Calculated properties

Calculations on BaScGe2 in #63 with a learned potential yield a relative energy of the lowest competing CSP structure (this crystal = 0, both MLIP-relaxed) of -54 meV atom⁻¹.